First-principles data

Q: What does CCSD(T)//ωB97X-D3(BJ) give for the reaction PO₂Br(g) + e⁻ → PO₂⁺(g) + Br(g) + 2e⁻ (remark: not checked against measurements)?
A: The reaction threshold energy from thermochemistry at 0 K is 13.47 eV.

Task: estimate the PBE0-D3(BJ)//ωB97X-D3(BJ) result for the gas-phase dissociative electron attachment e⁻ + In(vinyl) → In⁻ + C2H3 (remark: not checked against measurements; an atom's spin-orbit lowering may be too small).
Answer: reaction threshold energy from thermochemistry at 0 K 2.12 eV

Task: estimate the CCSD(T)//ωB97X-D3(BJ) result for the gas-phase dissociative electron attachment e⁻ + MoHF → MoH + F⁻ (remark: not checked against measurements).
Answer: reaction threshold energy from thermochemistry at 0 K 1.67 eV

Q: What does ωB97M-V//ωB97X-D3(BJ) give for Cl⁺ fragment ion production via e⁻ + AlCl(AsH₃) → Al(AsH₃) + Cl⁺ + 2e⁻ in the gas phase (remark: not checked against measurements)?
A: The reaction threshold energy from thermochemistry at 0 K is 18.20 eV.

Q: What does B2GP-PLYP-D3(BJ)//ωB97X-D3(BJ) give for the gas-phase dissociative ionization e⁻ + SnMe(NMe2)2 → SnMe(NMe2)⁺ + NMe2 + 2 e⁻ (remark: not checked against measurements)?
A: The reaction threshold energy from thermochemistry at 0 K is 8.53 eV.

Q: What does B2GP-PLYP-D3(BJ)//ωB97X-D3(BJ) give for ion-pair production in the gas phase (e + RhCl₄ → RhCl₃⁺ + Cl⁻ + e) (remark: not checked against measurements; a ground state's spin is unsure)?
A: The reaction threshold energy from thermochemistry at 0 K is 8.31 eV.

Q: What does B2GP-PLYP-D3(BJ)//ωB97X-D3(BJ) give for the gas-phase dissociative ionization e⁻ + AlMe2(CF3) → AlMe2⁺ + CF3 + 2 e⁻ (remark: not checked against measurements)?
A: The reaction threshold energy from thermochemistry at 0 K is 9.59 eV.

Task: estimate the r2SCAN-D4//ωB97X-D3(BJ) result for the gas-phase ion-pair formation e⁻ + SiF(OMe)2 → Si(OMe)2⁺ + F⁻ + e⁻ (remark: not checked against measurements).
Answer: reaction threshold energy from thermochemistry at 0 K 9.76 eV

Q: What does B2GP-PLYP-D3(BJ)//ωB97X-D3(BJ) give for the gas-phase dissociative ionization e⁻ + HfMe(NMe2)2 → HfMe(NMe2) + NMe2⁺ + 2 e⁻ (remark: not checked against measurements; the spin-orbit correction may lower a closed shell slightly too much; a ground state's spin is unsure; the ion is taken intact, though it has a lower isomer)?
A: The reaction threshold energy from thermochemistry at 0 K is 12.72 eV.

Task: estimate the PBE0-D3(BJ)//ωB97X-D3(BJ) result for the gas-phase dissociative electron attachment e⁻ + MoS2 → MoS + S⁻ (remark: not checked against measurements).
Answer: reaction threshold energy from thermochemistry at 0 K 2.45 eV

Task: estimate the ωB97M-V//ωB97X-D3(BJ) result for the gas-phase dissociative electron attachment e⁻ + TiCpMe2 → TiMe2 + Cp⁻ (remark: not checked against measurements).
Answer: reaction threshold energy from thermochemistry at 0 K 2.32 eV

Task: estimate the r2SCAN-D4//ωB97X-D3(BJ) result for the gas-phase dissociative electron attachment e⁻ + InMeI2 → InI2 + CH3⁻ (remark: not checked against measurements).
Answer: reaction threshold energy from thermochemistry at 0 K 2.36 eV

Q: What does B2GP-PLYP-D3(BJ)//ωB97X-D3(BJ) give for the SiH₂⁻ + NSi₂H₆ channel of dissociative attachment to SiH₂(NSi₂H₆) in the gas phase (remark: not checked against measurements)?
A: The reaction threshold energy from thermochemistry at 0 K is 2.84 eV.

Q: What does PBE0-D3(BJ)//ωB97X-D3(BJ) give for the gas-phase dissociative ionization e⁻ + InF2 → InF + F⁺ + 2 e⁻ (remark: not checked against measurements)?
A: The reaction threshold energy from thermochemistry at 0 K is 19.96 eV.

Q: What does r2SCAN-D4//ωB97X-D3(BJ) give for dissociative electron attachment to gas-phase TeHBr yielding TeBr⁻ + H (remark: not checked against measurements)?
A: The reaction threshold energy from thermochemistry at 0 K is 0.23 eV.

Task: estimate the PBE0-D3(BJ)//ωB97X-D3(BJ) result for the gas-phase dissociative electron attachment e⁻ + GeMe(NH2) → GeMe⁻ + NH2 (remark: not checked against measurements).
Answer: reaction threshold energy from thermochemistry at 0 K 2.84 eV

Task: estimate the B2GP-PLYP-D3(BJ)//ωB97X-D3(BJ) result for the gas-phase dissociative ionization e⁻ + SiH2(NCMe) → SiH(NCMe)⁺ + H + 2 e⁻ (NCMe: acetonitrile) (remark: not checked against measurements).
Answer: reaction threshold energy from thermochemistry at 0 K 9.22 eV

Task: estimate the CCSD(T)//ωB97X-D3(BJ) result for ion-pair production in the gas phase (e + SiCl₃(NH₂) → SiCl₂(NH₂)⁺ + Cl⁻ + e) (remark: not checked against measurements).
Answer: reaction threshold energy from thermochemistry at 0 K 8.21 eV

Q: What does B2GP-PLYP-D3(BJ)//ωB97X-D3(BJ) give for I⁺ fragment ion production via e⁻ + SnI₄ → SnI₃ + I⁺ + 2e⁻ in the gas phase (remark: not checked against measurements)?
A: The reaction threshold energy from thermochemistry at 0 K is 12.56 eV.

Q: What does PBE0-D3(BJ)//ωB97X-D3(BJ) give for the gas-phase ion-pair formation e⁻ + BH2(NEt2) → BH(NEt2)⁺ + H⁻ + e⁻ (remark: not checked against measurements)?
A: The reaction threshold energy from thermochemistry at 0 K is 9.88 eV.

Task: estimate the PBE0-D3(BJ)//ωB97X-D3(BJ) result for the gas-phase dissociative electron attachment e⁻ + MoO2(acac)2 → MoO2(acac) + acac⁻ (acac: acetylacetonato) (remark: not checked against measurements).
Answer: reaction threshold energy from thermochemistry at 0 K 0.37 eV

Task: estimate the PBE0-D3(BJ)//ωB97X-D3(BJ) result for the gas-phase ion-pair formation e⁻ + SiCl(OMe)2 → Si(OMe)2⁺ + Cl⁻ + e⁻ (remark: not checked against measurements).
Answer: reaction threshold energy from thermochemistry at 0 K 7.79 eV

Q: What does CCSD(T)//ωB97X-D3(BJ) give for the reaction HNSi(g) + e⁻ → SiN⁺(g) + H(g) + 2e⁻ (parent molecule: iminosilylene) (remark: not checked against measurements)?
A: The reaction threshold energy from thermochemistry at 0 K is 15.49 eV.

Q: What does PBE0-D3(BJ)//ωB97X-D3(BJ) give for the reaction TeI₄(g) + e⁻ → TeI₃⁺(g) + I(g) + 2e⁻ (remark: not checked against measurements)?
A: The reaction threshold energy from thermochemistry at 0 K is 8.49 eV.

Task: estimate the CCSD(T)//ωB97X-D3(BJ) result for the gas-phase dissociative electron attachment e⁻ + BBr3(OMe2) → BBr3⁻ + Me2O (remark: not checked against measurements).
Answer: reaction threshold energy from thermochemistry at 0 K -0.28 eV

Task: estimate the PBE0-D3(BJ)//ωB97X-D3(BJ) result for the gas-phase DEA reaction YCl₂I + e⁻ → YCl₂ + I⁻ (remark: not checked against measurements).
Answer: reaction threshold energy from thermochemistry at 0 K 0.87 eV

Task: estimate the B2GP-PLYP-D3(BJ)//ωB97X-D3(BJ) result for the gas-phase ion-pair formation e⁻ + Mo(PhEt)(CO) → Mo(PhEt)⁻ + CO⁺ + e⁻ (PhEt: ethylbenzene) (remark: not checked against measurements).
Answer: reaction threshold energy from thermochemistry at 0 K 15.62 eV

Task: estimate the B2GP-PLYP-D3(BJ)//ωB97X-D3(BJ) result for the gas-phase ion-pair formation e⁻ + Co(tBu-dad) → Co⁺ + tBu-dad⁻ + e⁻ (tBu-dad: 1,4-di-tert-butyl-1,4-diazabutadiene) (remark: not checked against measurements; a ground state's spin is unsure).
Answer: reaction threshold energy from thermochemistry at 0 K 9.40 eV

Q: What does r2SCAN-D4//ωB97X-D3(BJ) give for the gas-phase dissociative ionization e⁻ + iPr-amd → (CH3)2CHNC(CH3)N⁺ (rearranged) + iPr + 2 e⁻ (parent molecule: the neutral radical of the N,N'-diisopropylacetamidinato ligand) (remark: not checked against measurements)?
A: The reaction threshold energy from thermochemistry at 0 K is 8.48 eV.

Task: estimate the r2SCAN-D4//ωB97X-D3(BJ) result for the dissociative (e,2e) ionization of gas-phase HfF₂(OH) to OH⁺ and neutral HfF₂ (remark: not checked against measurements; the spin-orbit correction may lower a closed shell slightly too much).
Answer: reaction threshold energy from thermochemistry at 0 K 18.70 eV

Task: estimate the B2GP-PLYP-D3(BJ)//ωB97X-D3(BJ) result for the gas-phase dissociative electron attachment e⁻ + BH2(SMe) → BH(SMe)⁻ + H (remark: not checked against measurements).
Answer: reaction threshold energy from thermochemistry at 0 K 3.77 eV

Task: estimate the CCSD(T)//ωB97X-D3(BJ) result for the reaction NCl₂Br(g) + e⁻ → NClBr⁺(g) + Cl(g) + 2e⁻ (remark: not checked against measurements).
Answer: reaction threshold energy from thermochemistry at 0 K 11.27 eV